Simulation summary

Crystal; Symmetry; Functional; Remark; Result
hexagonal Ge3C; P63mc, hexagonal; DFT (PBEsol); without LO-TO splitting; highest optical phonon frequency at Γ 615 1/cm
rhombohedral In3Al2N4Sb; R3m, rhombohedral; r2SCAN meta-GGA; -; atomic volume 16.5 Å^3/atom
tetragonal lanthanum copper phosphide (LaCuP); I41md, tetragonal; PET-MAD-S 1.6 (machine-learned potential); -; E_f -1.12 eV atom⁻¹
rhombohedral nickel zinc silicide (Ni3Zn3Si); R-3m, rhombohedral; DFT (PBEsol); -; "lowest zone-centre optic mode frequency (negative when imaginary) 72.13 1/cm; ab-plane electron-phonon resistivity at 300 K 20.36 μΩ-cm; e-ph resistivity at 300 K (I ∥ c) 17.04 μΩ-cm; electron-phonon coupling constant λ 0.431; electron mean free path at 300 K 5.532 nm"